r2SCAN+rVV10 on rescaled r2SCAN geometries gives interstitial B in TiSi2 (Cmcm) (most stable site, B next to 3 Si and 2 Ti, B taken from B2H6 with release of H2) (remark: not checked against measurements) a solution energy without ZPE correction of 2.37 eV and a solution energy E_sol with r²SCAN ZPE of 2.06 eV.

TASK gives O interstitial near the amorphous ZrO2/amorphous Al2O3 interface (3.2 Å deep in the amorphous ZrO2 measured from interface #2, number of bonds: 2 to O for charge +2 e, 3 to Zr for charge -2 e) (remark: one site in one model; a metastable level in HSE06; the defect moves or rebonds away from this site; its depth differs with its charge; the same calculation in HSE06 missed its lab check) a trap energy E_T − E_V for the 0/-1 transition, with respect to the a-ZrO2 valence band of 1.18 eV and a trap energy E_T − E_V for the -1/-2 transition, with respect to the a-ZrO2 valence band of 1.02 eV.

ωB97M-V//r2SCAN+rVV10 gives atomic N on hydroxylated monoclinic ZrO2(001) bearing 7.5 bridging OH per square nanometre (at an adsorbate coverage of 0.93 per square nanometre) (remark: not checked against measurements; a bond of the surface opens) an adsorption energy, defined as E(adsorbate/surface) − E(surface) − E(free adsorbate) of -1.51 eV and an energy of adsorption from half an isolated N2 molecule of 3.50 eV.

r2SCAN+rVV10 predicts that the reaction Si-CH3 + H2S → Si-SH + CH4 of one molecule with one Si-CH3 bond in hydrogenated amorphous silicon-carbon alloy (a-SiC:H) with 42 at.% H (model composition Si40C44H60) (at one 1.87 Å bond picked for a low transition state, with the attacked Si bonded to 1 H and 3 C, and the leaving C to 3 H and 1 Si at angles of 107°, 112° and 114° to the bond, at the transition state) (remark: the glass is a bond-switching model) has a partial-Hessian imaginary frequency (remaining host atoms fixed) of 200 cm⁻¹, a Si(attacked)–C(leaving) distance of 2.48 angstrom, an interatomic distance from the attacked Si center to the S of the reacting molecule of 3.14 angstrom, a distance d(S–H) between the molecule's S and the H being transferred of 2.31 angstrom and a leaving C–transferred H separation of 1.14 angstrom.

r2SCAN with half a core hole predicts that the O atom (of those within 4 Å) whose 1s level changes most at an O vacancy (charge 0) in amorphous In-Zn oxide (In:Zn = 1:1) (remark: such values missed their lab check; a learned potential made the glass; some sites may ionize in a larger cell; some sites aren't minima in HSE06; some sites include a lasting rearrangement of the glass) has a site-averaged O K-edge onset shift ΔE_onset for O bonded to 2 In and 2 Zn (10 sites, relative to the same atom in the defect-free cell) of -0.34 eV, a site-averaged O K-edge onset shift ΔE_onset for O bonded to 3 In and 1 Zn (3 sites, relative to the same atom in the defect-free cell) of -0.38 eV, a site-averaged O K-edge onset shift ΔE_onset for O bonded to 1 In and 3 Zn (7 sites, relative to the same atom in the defect-free cell) of -0.10 eV, an O K-edge XAS center-of-mass shift vs. the same atom with no defect (avg. of 25 sites) of -0.14 eV, a ΔE_centroid (O K-edge XAS, same atom with defect minus without, min over 25 sites) of -0.47 eV and an O K-edge absorption centroid shift relative to the same atom without the defect, maximum over 25 sites of 0.32 eV.

RPBE ΔSCF on r2SCAN+rVV10 geometries predicts that an F atom (in F5W; bonded to W; F-W 1.88 Å) of the adsorbed product of the step WF6 → WF5* + F* on clean Al(111) (surface concentration Γ = 0.91 nm⁻²) (remark: its lab check passed, but had no case like this; the product may have lower forms) has an E_B(F 1s) (E_F = 0, calibrated to one experimental line) of 683.87 eV.

PBEsol ΔSCF on r2SCAN+rVV10 geometries predicts that an N atom (in a molecule with no bond to the surface; bonded to 2 C and Ta; N-C 1.45 Å, N-Ta 2.04 Å; one of 4 alike) of intact adsorbed Ta(NMe2)5 on β-Si3N4(0001) termination carrying 6.0 NH2 + 6.0 NH per nm² (surface concentration Γ = 0.67 nm⁻²) (remark: not checked against measurements) has a core-level N 1s binding-energy shift relative to N bonded to 2 C and Ta in gaseous Ta(NMe2)5, a mean over 4 such atoms of -0.85 eV.

HSE06 (partly with r2SCAN force constants) + T-matrix and Boltzmann transport predicts that yttrium incorporated on the zinc sublattice (Y_{Zn}) in ZnInGaO4 (R3m) (ordered approximant, net defect charge +1 e, 1×10²⁶ defects/m³, e-ph scattering omitted) (remark: the same calculation in r2SCAN missed its lab check on dopants that give free carriers; the defect's scattering is probably a little low; the real, disordered material conducts heat much less well) has an average inverse relaxation time for phonon-defect scattering at 0.5 THz of 0.042 ns⁻¹, an average inverse relaxation time for phonon-defect scattering at 1 THz of 0.69 ns⁻¹ and an average inverse relaxation time for phonon-defect scattering at 1.5 THz of 6.5 ns⁻¹.